1. Ba3Fe2InO9 (P-3m1): HSE06 max. abs. magnetic moment per Fe atom (within atomic spheres) 3.37 μ_B
2. MgZrNiCu (F-43m): r²SCAN 4d-projected electron count per Zr site in the occupied bands 3.5, centre of gravity of the occupied Zr 4d states with respect to the Fermi energy -2.22 eV, 3d-projected electron count per Ni site in the occupied bands 8.9, centre of gravity of the occupied Ni 3d states with respect to the Fermi energy -1.83 eV, 3d-projected electron count per Cu site in the occupied bands 9.7, centre of gravity of the occupied Cu 3d states with respect to the Fermi energy -3.43 eV